Calculations on an interstitial Ar atom in Ni2Si (Pnma) (Ar kicks one Si atom off its site and occupies it, Ar pressure of 1 bar, assuming no compound formation) with r2SCAN+rVV10 on rescaled r2SCAN geometries (remark: not checked against measurements; the whole cell distorts with the interstitial, so it may depend much on the cell's size; the small cell strains the interstitial, raising its energy) yield a log₁₀ solubility of Ar (Ar/host atomic ratio) at 100 °C of -157.8, a log₁₀ solubility of Ar (Ar/host atomic ratio) at 400 °C of -90.5 and a log₁₀ solubility of Ar (Ar/host atomic ratio) at 800 °C of -59.2.
Calculations on an interstitial Ar atom in Ni2Al3 (P-3m1) (at 1 bar Ar, assuming no compound formation) with RPBE on rescaled r2SCAN geometries (remark: not checked against measurements) yield a log₁₀ solubility of Ar (Ar/host atomic ratio) at 100 °C of -95.9, a log₁₀ solubility of Ar (Ar/host atomic ratio) at 400 °C of -56.1 and a log₁₀ solubility of Ar (Ar/host atomic ratio) at 800 °C of -37.6.